First-principles data

| formula | symmetry | method | energy of mixing from CsRbHgTe and CsKHgTe in the P4222 structure [meV/atom] |
|---|---|---|---|
| ordered CsK$_{0.25}$Rb$_{0.75}$HgTe | P222 | HSE | 2.206 |